Task: estimate the HSE result for V_La in A-type La2O3 (charge -2, spin 1/2, about Cs symmetry, nucleus: La with 7 O at 2.31 to 2.79 Å, 2.73 Å from the atom with the most spin, mean of 2 alike) (remark: this charge is never the stable one; the state is in doubt; the isotropic part lacks core polarization).
Answer: A_iso(¹³⁹La) -6.98 MHz and axial component T of the ¹³⁹La A-tensor (A∥ = a_iso + 2T) 5.99 MHz